Computed values

Hf₀.₅Zr₀.₅O₂ (polar orthorhombic Pca2₁) doped with Y on 6.25% of the cation sublattice and charge-balanced by vacancies on 1.56% of O sites, (111) film at -2% biaxial strain, one quasi-random Hf15Zr15Y2O63 cell
functional: r2SCAN+rVV10
mean Bader charge of Y: 2.23 e
mean Bader charge of Hf: 2.72 e
mean Bader charge of Zr: 2.68 e
mean Bader charge of O: -1.36 e

ZrO₂ (polar orthorhombic Pca2₁) doped with Y on 6.25% of the cation sublattice and charge-balanced by vacancies on 1.56% of O sites, (111) film at 0% biaxial strain, one quasi-random Zr30Y2O63 cell
functional: r2SCAN+rVV10
mean Bader charge of Y: 2.24 e
mean Bader charge of Zr: 2.69 e
mean Bader charge of O: -1.35 e